Ba₂GaSn₃ [No. 8] was studied in DFT (r2SCAN), where its electrons per atom (filled shells, Sn 5s) equals 1.5, its band centre from the Fermi level (filled shells, Sn 5s) equals -7.36 eV, its electrons per atom (filled shells, Sn 5p) equals 3.1 and its band centre from the Fermi level (filled shells, Sn 5p) equals -2.36 eV.
BaBi(SeO₃)₂Cl [No. 36] was studied in DFT (r2SCAN), where its density equals 5.72 g/cm³.
La₂GaSn₂ [No. 12] was studied in DFT (r2SCAN), where its shear modulus equals 33.0 GPa, its Young's modulus equals 82.8 GPa, its Poisson ratio equals 0.26, its density equals 6.61 g/cm³, its hydrostatic bulk modulus equals 55.0 GPa and its universal anisotropy index equals 1.5.
C₄H₆Cl₂N₂OV [No. 2] was studied in r2SCAN+rVV10, where its magnetisation equals 0.058 T.
Cs4KMg3F12 [Im-3m] was studied in DFT (r2SCAN), where its permittivity at 633 nm (ε1) equals 1.9 and its permittivity at 633 nm (ε2) equals 0.03.
Within r2SCAN+rVV10, TlAg₃Br₂Cl₆ [No. 12] is found to have a mean Bader basin volume (Tl) of 18.1 Å³, a mean Bader basin volume (Ag) of 17.5 Å³, a mean Bader basin volume (Br) of 31.0 Å³ and a mean Bader basin volume (Cl) of 27.3 Å³.
Within hybrid DFT (HSE06), K₃Dy₂BiTe₆ [No. 12] (remark: 4f levels left out) is found to have a calculated least direct gap of 2.95 eV.
Cs₂SrCaBi₂ [No. 115] was studied in r2SCAN+rVV10 shifted to the HSE06 gap, where its calculated onset above band gap equals 0.28 eV, its onset of direct absorption at 10 per μm equals 2.27 eV, its direct absorption at 589 nm equals 3.8 per μm and its efficiency of an ideal solar cell 0.5 μm thick by direct absorption equals 21.4 %.
U4Re7Si6 [Im-3m] was studied in DFT (r2SCAN), where its electrons per atom (filled shells, U 6d) equals 3.2, its band centre from the Fermi level (filled shells, U 6d) equals -3.50 eV, its electrons per atom (filled shells, U 5f) equals 2.9, its band centre from the Fermi level (filled shells, U 5f) equals -1.11 eV, its electrons per atom (filled shells, Re 5d) equals 5.9 and its band centre from the Fermi level (filled shells, Re 5d) equals -2.53 eV.
Within DFT (r2SCAN), Ca₂Rh₃CuAs₄ [No. 115] is found to have a bulk modulus of 114 GPa.
Within DFT (r2SCAN), La₅CO₄ [No. 71] is found to have a volume of 18 Å³ per atom.
YPd₇Te₂ [No. 139] was studied in DFT (r2SCAN), where its colour CIELAB (L*) equals 78, its colour CIELAB (a*) equals -3, its colour CIELAB (b*) equals 5 and its colour CIELAB (C*) equals 5.